Computed values

When Al4SiO8 (mullite, Pbam) is measured, the band gap is 7.7 eV (single crystal, electron energy loss). Within r2SCAN+rVV10, Al4SiO8 (C2/m) is found to have a computed bandgap energy of 5.5 eV.